[DFT (r2SCAN)] L1₁-ordered CuPt: density = 15.73 g/cm³, mean distance to the nearest neighbour = 2.649 Å, lattice constant a = 2.717 Å, lattice constant c = 12.81 Å, mean distance from the Cu site to its 12 nearest neighbours = 2.683 Å [measured: a = 2.7, c = 12.9 Å (L1_1 (rhombohedral, ordered)); CuPt (hongshiite, R-3m): density = 15.63 g/cm³]
[DFT-PBEsol] LaTi2SbO6 in #8: density = 6.100 g/cm³, mean distance to the nearest neighbour = 1.997 Å, lattice constant a = 5.710 Å, lattice constant b = 5.476 Å, lattice constant c = 7.913 Å, β of the conventional cell = 95.47 °
[DFT-PBE] ordered Ga0.5Al0.5 in #221: density = 4.497 g/cm³, mean distance to the nearest neighbour = 2.852 Å, lattice constant a = 3.293 Å, shortest distance from Ga to another atom = 2.852 Å
[DFT (r2SCAN)] cubic Y2O3 in Ia-3, +1.2% biaxial strain in the (001) plane: density = 4.963 g/cm³, mean distance to the nearest neighbour = 2.261 Å, shortest distance from Y to its first shell of neighbours = 2.255 Å, longest distance from Y to its first shell of neighbours = 2.348 Å, strain normal to the (001) plane = -1.231 % [measured: unstrained Y2O3 (bcc, Ia-3): density = 5.03 g/cm³]